Simulation summary

W2Mo (space group Fmmm) | r2SCAN meta-GGA | compression modulus 304 GPa
Sr2Ca2Mn3FeO12 (space group Pm) | HSE06 hybrid DFT | calculated band gap in one spin channel 1.71 eV
TlCaHgBr5 (space group C2/c) | r2SCAN+rVV10 | distance between the nearest mercury and bromine atoms 2.64 Å | distance between the nearest calcium and bromine atoms 2.79 Å | distance between the nearest thallium and bromine atoms 3.20 Å
CaZn4Ga3 (space group P4/mmm) | r2SCAN meta-GGA | ρλ product along the least favorable axis 17.9 ×10⁻¹⁶ Ω m²